Computed values

Ag2PtF6 (P-3m1), on the lattice of K2PtF6 | rev-vdW-DF2 | theoretical smallest direct gap: 2.101 eV
Cd3PbS2Te2 (Pm) | HSE06 | theoretical smallest direct gap: 1.203 eV